* Pa₃N₄Te (R3̄m): r²SCAN elastic shear modulus 76 GPa, elastic modulus 196 GPa
* palladium titanium oxide (PdTi₉O₂₀) (I4̄): r²SCAN+U bulk elastic modulus 190 GPa
* rhodium orthovanadate (RhVO₄) (Cmcm), (221) facet: r²SCAN+U surface energy per unit area 1.35 J m-2
* Sc₃CuSiS₇ (R3̄): r²SCAN magnetic moment 0.00 Bohr magnetons per atom
* Zr5N6 (P-3m1): r²SCAN density ρ 6.64 g cm⁻³, energy relative to the most stable decomposition products 77 meV/atom, cohesive energy Ec 6.99 eV per atom, Fermi-level density of states 0.15 per eV per atom
* Ti₂BN (P3̄m1), (0001) facet: r²SCAN work function φ 4.64 eV
* In₃Zn₃As₄Te₂ (P4̄m2): r²SCAN+rVV10 E_f -0.35 eV per atom
* spinel magnesium orthogermanate: HSE lowest energy change on exchanging the positions of two dissimilar atoms 2.54 eV
* Hg₃CdSn₄B₈O₂₄ (R3̄): G0W0 from r²SCAN bandgap calculated with G0W0 4.47 eV
* intermetallic Nb₃PdPt₆Au₂ (Cm): r²SCAN elastic shear modulus 79 GPa, elastic modulus 212 GPa
* barium aluminum telluride (BaAl₂Te₄) (Fddd): r²SCAN+rVV10 density ρ 4.70 g cm⁻³, energy relative to the most stable decomposition products 12 meV/atom, cohesive energy Ec 3.87 eV per atom
* Mo₉Be₄Li₇Si₁₄N₃₆ (Amm2): r²SCAN+rVV10 E_f -1.18 eV per atom
* Y2Ge3 (Immm): r²SCAN density ρ 6.03 g cm⁻³, energy relative to the most stable decomposition products 25 meV/atom, cohesive energy Ec 4.78 eV per atom, Fermi-level density of states 0.32 per eV per atom
* Sr₇LaCu₄CO₃₂As₇ (Pm): r²SCAN+U E_f -2.14 eV per atom
* Zn₄CuS₄Cl (P2₁3): r²SCAN+rVV10 magnetic moment 0.00 Bohr magnetons per atom
* Ta₅CuBiAg₅Cs₁₂Te₂₄ (F222), (001) facet: r²SCAN+rVV10 surface energy per unit area 0.17 J m-2
* La₂CsPS₂ (R3̄m): r²SCAN+rVV10 calculated energy band gap 0.97 eV
* mercury zinc beryllium telluride (HgZnBeTe₃) (C222₁): G0W0 from r²SCAN (with r²SCAN's spin-orbit coupling added) calculated smallest direct gap from G0W0 with spin-orbit coupling 1.86 eV, calculated energy of the minimum direct gap above Eg in G₀W₀ with SO coupling 0.00 eV
* In₄Sr₇BaO₁₂Cl₄ (Cm): r²SCAN+rVV10 bulk elastic modulus 83 GPa
* Sc₆K₂Se₃S₆ (P3̄1m), (0001) facet: r²SCAN surface energy per unit area 0.34 J m-2
* Cd2HfO4 (P4122), (100) surface: r²SCAN surface energy per unit area 1.13 J m-2
* dirubidium tetrathiomolybdate (Rb₂MoS₄) (Pnma), (001) facet: r²SCAN+rVV10 surface energy per unit area 0.21 J m-2
* Zn4GeS6 (Cc), (201) surface: r²SCAN surface energy per unit area 0.35 J m-2
* Si11C13 (P63cm): HSE calculated minimum vertical gap between the valence and conduction bands 3.73 eV